Computed values

| Crystal | Case | Theory | Remark | Isotropic hyperfine parameter a for ²⁷Al [MHz] | b(²⁷Al) = (A<sub>∥</sub> − A<sub>iso</sub>)/2 [MHz] |
|---|---|---|---|---|---|
| AlN | H<sub>i</sub>-Mg<sub>Al</sub> complex, charge +1, spin 1/2, about Cs symmetry, nucleus: Al with 4 N at 1.87 to 1.91 Å, 1.91 Å from the atom with the most spin, mean of 2 alike | r2SCAN on HSE06 geometries | the isotropic part lacks core polarization | -20.8 | 0.54 |
| sapphire (Al<sub>2</sub>O<sub>3</sub>) | Cl<sub>O</sub>-C<sub>Al</sub> complex, charge +1, spin 1/2, about C1 symmetry, nucleus: Al with 6 O at 1.83 to 1.97 Å, 2.71 Å from the atom with the most spin | HSE06 | the isotropic part lacks core polarization | 38.1 | 2.48 |